Calculated properties

The band of the antisymmetric Mo-F stretch of F bonded to Mo (one mode per cell) at the reacting site after the step MoF6 → MoF5* + F* on (0001)-oriented α-Al₂O₃ with a bare surface (cell covering 1.4 square nanometres) was studied in r²SCAN+rVV10 (remark: such values missed their lab check in r2SCAN+rVV10; the product may have lower forms; less sure, as it couples to atoms that were held), where its band position (harmonic approximation) equals 632 cm-1.